First-principles data

r2SCAN gives orthorhombic AlNiS2 [I212121, No. 24] (T/K = 300) a third-order force as a percentage of the second-order force for classical thermal displacements of 20, a percent 4-phonon contribution to τ⁻¹ of heat-carrying phonons of 10 and a percentage of κ_lat carried by phonon coherences of 3. r2SCAN predicts that monoclinic O6SnV2 [C2/m, No. 12] has an E_form of -2.29 eV atom⁻¹. r2SCAN + SOC predicts that holes in rhombohedral C3Lu2N6 [R-3c, No. 167] has a S at carrier concentration 1e+18 cm⁻³ and T = 900 K of 828 uV/K, a S at carrier concentration 1e+19 cm⁻³ and T = 900 K of 630 uV/K, a S at carrier concentration 1e+20 cm⁻³ and T = 900 K of 431 uV/K and a S at carrier concentration 1e+21 cm⁻³ and T = 900 K of 233 uV/K. r2SCAN predicts that monoclinic MoO6Y2 has an rms atomic displacement of yttrium per Cartesian direction at 0 K of 0.036 angstrom, an rms atomic displacement of molybdenum per Cartesian direction at 0 K of 0.033 angstrom and an rms atomic displacement of oxygen per Cartesian direction at 0 K of 0.057 angstrom. HSE06 + SOC predicts that orthorhombic CdGeSr [Pnma, No. 62] has an undoped Seebeck coefficient at room temperature of -28 uV/K, an undoped Seebeck coefficient at 600 K of -40 uV/K and an undoped Seebeck coefficient at 900 K of -42 uV/K. r2SCAN + SOC gives orthorhombic CuKSe3Zr [Cmcm, No. 63] (remark: The undoped crystal's own electrons and holes change the coefficient by 10 μV/K or more up to 10¹⁹ per cm³ at 600 K and up to 10¹⁹ at 900 K, and the second set's often at heavier doping and lower temperature too. Those values hang on the gap, and on giving electrons and holes the same relaxation time. r2SCAN usually makes a gap too narrow. HSE06 gives these bands a gap of 0.96 eV) a σcc/τ at zero doping and T = 300 K of 0.00018 ×10¹⁸ per Ω m s, a σcc/τ at zero doping and T = 600 K of 0.052 ×10¹⁸ per Ω m s and a σcc/τ at zero doping and T = 900 K of 0.42 ×10¹⁸ per Ω m s. r2SCAN+U gives monoclinic FeO8P2Zn [P21/m, No. 11] (remark: may be too low, without LO-TO splitting) a frequency of the highest phonon mode of 1073 cm⁻¹. r2SCAN+rVV10 predicts that monoclinic I2NbO [C2, No. 5] has a spontaneous polarization of 16.4 μC/cm2, a switching energy barrier ΔE (upper limit) of 1.3 meV atom⁻¹, an upper bound to the double-well depth of the polar distortion of 1.3 meV atom⁻¹, an upper bound on the theoretical polarization switching field of 0.8 MV/cm and an E_nonpolar − E_polar of 1.3 meV atom⁻¹. r2SCAN predicts that antiperovskite Ca3BiN [Pm-3m] has an ε∞ of 9.67, an ionic permittivity of 14.4, a refractive index (RI) of 3.11, a birefringence magnitude of 0.000, a normal-incidence reflectivity from ε∞ of 0.264 and an αe of 20.7 Å³ per formula unit. r2SCAN gives tetragonal As4Be2GeSi [I-4, No. 82] a vibrational frequency with the highest IR intensity of 517 cm⁻¹, an absolute infrared intensity of the most intense band of 559 km/mol, a sum of infrared (IR) band intensities of 1515 km/mol and a maximum polar LO phonon wavenumber of 552 cm⁻¹. r2SCAN gives rhombohedral BiLuO3 [R-3, No. 148] an ε∞ of 5.06, an ionic permittivity of 23.0, a refractive index (RI) of 2.25, a birefringence magnitude of 0.060, a normal-incidence reflectivity from ε∞ of 0.148 and an αe of 10.2 Å³ per formula unit. r2SCAN+rVV10 predicts that MnGaAlSe4 [I-4] (at 600 K) has an ω at 50% κph accumulation of 37 cm⁻¹ and an ω at 90% κph accumulation of 84 cm⁻¹.